First-principles data

The reaction HfCl4 → HfCl3* + Cl* at a full inhibitor layer of (dimethylamino)trimethylsilane (bound by SiMe3(NMe2) + H* → SiC3H9* + C2H7N; 2.5 per nm²) on amorphous HfO2 with 6.7 OH per 100 Å² of surface (A = 1.19 nm², P = 10 Pa) was studied in transition-state theory on r2SCAN+rVV10 (remark: not checked against measurements; a higher saddle may lie on the way; from a constrained structure, not a true saddle; one patch of a glass that a learned potential made; the product can fall back, so it assumes a further step that takes 1 s; with estimated vibrations), where its log10 of the net rate per site in s⁻¹, ignoring competing reactions (150 °C) equals 2.4, its log10 of the net rate per site in s⁻¹, ignoring competing reactions (250 °C) equals -0.2 and its log10 of the net rate per site in s⁻¹, ignoring competing reactions (350 °C) equals -2.3.